Computed values

amorphous InGaZnO₄ (a-InGaZnO₄), Zn atom (bonded to 4 O; 3.50 Å from the defect) at an O vacancy holding one H (charge -1; as H on metal; the missing O was bonded to 2 In and 2 Zn; nearest metals Zn at 1.6 Å, Zn at 2.2 Å, In at 2.3 Å, In at 2.6 Å and Zn at 3.1 Å) / r2SCAN (remark: not checked against measurements; a learned potential made the glass; it may ionize in a larger cell; metals trap two of the electrons, and in HSE06 such forms are almost never as stable as charge +1; includes a lasting rearrangement of the glass; without the cell's charged background, about 0.2 eV higher per unit of positive charge; with the core hole its sign may differ) / initial-state ΔBE(Zn 1s) vs. the Zn mean in the defect-free film -0.77 eV / change in the atom's initial-state Zn 1s binding energy on introducing the defect -0.48 eV
a-SiO₂ with a surface OH coverage of 4.1 per nm², reaction [C2H3O2]* + MoCl5 → Cl* + [C2H3O2]MoCl4 at a full inhibitor layer of acetic acid (bound by AcOH + OH* → C2H3O2* + H2O; 3.4 per nm²), A = 1.45 nm², P = 10 Pa / transition-state theory on HSE06-D3(BJ)//r2SCAN+rVV10 (remark: not checked against measurements; from a constrained structure, not a true saddle; one patch of a glass that a learned potential made; the slab has a lower form; with estimated vibrations) / log10 of the net rate per site in s⁻¹ at 250 °C, ignoring competing reactions -6.8 / log10 of the net rate per site in s⁻¹ at 400 °C, ignoring competing reactions -5.4 / log10 of the net rate per site in s⁻¹ at 550 °C, ignoring competing reactions -4.5